compound	symmetry	case	theory	remark	result
rutile SnO2	P42/mnm	substitutional Mg impurity at the Sn site, charge +1, spin 3/2, about Cs symmetry, nucleus: Sn with 6 O at 2.02 to 2.08 Å, 4.26 Å from the atom with the most spin, mean of 2 alike	HSE06	a lower, rearranged state exists; the ground state is unsure	∫(ρ↑ − ρ↓) dV over the atom's Voronoi cell -0.001 electrons; local p-channel spin population (PAW-sphere projection) -0.001 electrons
α-quartz SiO2	-	O vacancy defect, charge -1, spin 1/2, about C1 symmetry, nucleus: O with 2 Si at 1.60 to 1.62 Å, 3.74 Å from the atom with the most spin	PBEsol on HSE06 geometries	a lower, rearranged state exists	isotropic part of the ¹⁷O hyperfine tensor -10.6 MHz; A_dip(¹⁷O) (A∥ = A_iso + 2A_dip) -0.72 MHz; e²qQ/h for ¹⁷O -5.27 MHz; ∫(ρ↑ − ρ↓) dV over the atom's Voronoi cell 0.018 electrons